Simulation summary

* clean α-Al₂O₃(11̄02), surface Al atom (bonded to 5 O, and to O of the adsorbate; 0.2 Å below the adsorbate-free surface's top heavy atom; one of 2 alike) beside reacted acetic acid (split into C2H3O2 (on Al) and H (on O)), adsorbate coverage of 0.82 per nm²: PBEsol ΔSCF on r2SCAN+rVV10 geometries (remark: other products may be lower) Al 2p3/2 BE shift from the substrate signal 0.16 eV
* bare AlN(10-10), surface Al atom (bonded to 3 N, and to N of the adsorbate; level with the adsorbate-free surface's top heavy atom; Al-N 1.80 to 1.89 Å, Al-adsorbate N 2.00 Å; one of 3 alike) beside reacted Ta(NMe2)5 (split into C8H24N4Ta (on Al and N) and C2H6N (on Al)), coverage 0.59 per nm²: HSE06 ΔSCF on r2SCAN+rVV10 geometries (remark: its lab check passed, but had no case like this; other products may be lower) Al 2p3/2 BE shift from the substrate signal 0.19 eV